{"compound": "YB4", "space_group": "P4/mbm", "system": "Bi substituting for Y, 1 in 8", "method": "PBEsol", "N(E) within ~0.4 eV of EF [states/eV per atom]": 0.114}